DFT results

Q: What does HISS give for Na₂SbAsSe₄ (P1, #1)?
A: The band gap calculated with HISS is 1.73 eV and the calculated E_g^dir − E_g (HISS) is 0.00 eV.